Simulation summary

Task: estimate the GLLB-SC result for zinc-blende Si0.5Ge0.5 (space group #216).
Answer: calculated lowest direct bandgap 2.284 eV

Task: estimate the HSE06 result for In4S4TeSe (space group #44) ([010], [001] shear strain component = +3%).
Answer: calculated lowest direct bandgap 2.464 eV

Q: What does HSE06 give for CaSn2Te3 (space group #71)?
A: The calculated lowest direct bandgap is 0.908 eV.

Q: What does PBEsol give for orthorhombic zirconium molybdate ((001)-plane biaxial strain: -0.8%)?
A: The calculated lowest direct bandgap is 3.286 eV.

Task: estimate the PBEsol result for GaAl2P2Sb (space group #119) (-1.2% uniaxial strain parallel to [001]).
Answer: calculated lowest direct bandgap 0.956 eV

Task: estimate the PBEsol result for Ruddlesden-Popper Ba2ZrO4 (space group I4/mmm) (+6.75% shear strain between [110] and [001]).
Answer: calculated lowest direct bandgap 3.055 eV

Q: What does HSE06 give for Ba4N2HI (space group R-3m)?
A: The calculated lowest direct bandgap is 2.056 eV, the orientationally averaged effective hole mass (harmonic average) is 1.369 m_0, the G_H is 18.62 GPa, the modulus of elasticity (Hill average) is 47.68 GPa, the single-crystal elastic constant C11 is 64.70 GPa and the single-crystal elastic constant C12 is 27.83 GPa.

Q: What does HSE06 give for Be4CdS5 (space group #119)?
A: The calculated lowest direct bandgap is 3.856 eV.

Q: What does TASK give for InGa3Te3S (space group #156) (under 0.5 GPa pressure)?
A: The calculated lowest direct bandgap is 1.539 eV.

Task: estimate the HSE06 result for AlIn3GeO8 (space group Cm).
Answer: calculated lowest direct bandgap 3.175 eV

Q: What does HISS+SOC give for PdSe2Br2Cl4 (space group P-1) (at 6 GPa) (remark: doubtful: the cells may differ in a second way, such as a distortion that only some of them made, so their differences needn't come from the stated change)?
A: The calculated lowest direct bandgap is 2.860 eV.

Q: What does QSGW give for K2CdTiO4 (space group #82)?
A: The calculated lowest direct bandgap is 6.632 eV.

Q: What does GW (G₀W₀@HSE06) give for LiZn2AlO4 (space group #121)?
A: The calculated lowest direct bandgap is 5.348 eV.

Q: What does WC give for ilmenite-type ZnGeO3 (space group R-3)?
A: The calculated lowest direct bandgap is 2.577 eV.

Q: What does HISS give for AuCuBr6 (space group R-3)?
A: The calculated lowest direct bandgap is 0.994 eV and the orientationally averaged effective hole mass (harmonic average) is 0.809 m_0.

Task: estimate the rVV10 result for CsYSnCl6 (space group P312) (-1.5% biaxial strain in the (0001) plane).
Answer: calculated lowest direct bandgap 3.949 eV

Q: What does HSE06 give for Ca2N2S (space group C2/c) (+1.6% uniaxial strain along [010]) (remark: doubtful)?
A: The calculated lowest direct bandgap is 0.497 eV.

In the lab, unstrained In2S3 (β, I41/amd) shows a smallest direct gap of 2.03 eV (300 K, optical).
Q: What does evGW0@r2SCAN give for corundum-type indium sulfide ([0001], [1-100] shear strain component = +1.5%)?
A: The calculated lowest direct bandgap is 1.720 eV.

Q: What does HSE06 give for AlIn3SbAs3 (space group #6)?
A: The calculated lowest direct bandgap is 0.298 eV and the orientationally averaged effective hole mass (harmonic average) is 0.097 m_0.

Q: What does HSE06 give for Cu2HgSiSeS2Te (space group Cm)?
A: The calculated lowest direct bandgap is 1.277 eV.

Task: estimate the evGW0@r2SCAN result for AgMgAsS4 (space group #82).
Answer: calculated lowest direct bandgap 3.510 eV

Task: estimate the PBEsol+D3 result for InGaPSb (space group #156) ([0001], [1-100] shear strain component = +6.75%) (remark: doubtful: the gap is so narrow that the bands may be crossed or inverted).
Answer: calculated lowest direct bandgap 0.055 eV

Task: estimate the HISS result for HgSn3Te3Se (space group #38) (remark: doubtful).
Answer: calculated lowest direct bandgap 0.249 eV

Q: What does PBEsol+D3 give for ordered In0.25Al0.75Sb (space group #25) (-0.8% uniaxial strain parallel to [100])?
A: The calculated lowest direct bandgap is 1.084 eV.